a-InGaZnO4 model prepared by cooling at 3 K/ps, Ga atom (bonded to 4 O; 3.46 Å from the defect) at interstitial H (charge +1; as a hydroxyl; nearest metals In at 2.5 Å, In at 2.7 Å, In at 2.7 Å, Zn at 2.7 Å and Ga at 2.7 Å) by r2SCAN (remark: such values missed their lab check; a learned potential made the glass) -> gallium-71 quadrupolar coupling C_Q 9.5 MHz, EFG tensor asymmetry 0.20